MACE-MPA-0+D3(BJ) (machine-learned potential) gives tetragonal LiO2Br in No. 138 (-1.2% equibiaxial strain in (001)) an atomic volume of 14 Å^3/atom. vdW-DF predicts that tetragonal CS2 in No. 136 (remark: doubtful) has a directional harmonic mean hole mass ⟨1/m_h*⟩⁻¹ of 0.985 m_e. hybrid DFT (HSE06) gives Sr2NiI in P21/m (on the lattice of Sr2PtI) a density of states within about 0.2 eV of the Fermi energy of 0.342 states/eV per atom. DFT (PBEsol) gives monoclinic AgTeO3 in No. 11 (remark: doubtful) a computed band gap of 1.2 eV. r²SCAN+rVV10 gives trigonal Co2PtCu4Al3 in No. 156 a density of states within about 0.2 eV of the Fermi energy of 0.457 states/eV per atom, a spin polarization P close to the Fermi level of -21.93 % and a max. atomic spin moment m_s of 1.805 μB. DFT (r2SCAN) predicts that monoclinic CuAl4Sb4Te in No. 8 has a density of states within about 0.2 eV of the Fermi energy of 0.302 states/eV per atom. BEEF-vdW predicts that SbS in C2/c (at 3 GPa) has an atomic volume of 26 Å^3/atom. HSE06@PBE predicts that cubic Rb2AgLaCl6 in No. 225 (+1.5% equibiaxial strain in (110)) has a computed E_g^dir of 5.504 eV. DFT (r2SCAN) predicts that Sn3Bi2Se6 in P-31m (remark: doubtful: the cell's symmetry or starting geometry may have kept it from a lower structure) has a mean distance d_avg of the 3 nearest atoms from the Bi site of 2.966 Å. PET-OMAD-S (machine-learned potential) gives cubic AuSbAs in No. 198 (keeping the AuBiAs lattice) an incompressibility of 69 GPa. HISS gives tetragonal NpCo2Ge2 in No. 139 (remark: doubtful: the cells may be in different spin or electronic states, so their differences needn't come from the stated change) a density of states within about 0.2 eV of the Fermi energy of 0.231 states/eV per atom, a spin polarization P close to the Fermi level of 49.76 % and a max. atomic spin moment m_s of 3.232 μB. DFT (PBEsol) predicts that orthorhombic NiAl3 in No. 47 (+0.8% equibiaxial strain in (001)) has a density of states within about 0.2 eV of the Fermi energy of 0.402 states/eV per atom, a mean magnitude of the group velocity on the Fermi surface of 7.628 10⁵ m/s, an E(ε) − E(0) of 0.783 meV per atom and an avg. in-plane stress (+ = tension) of 0.466 GPa.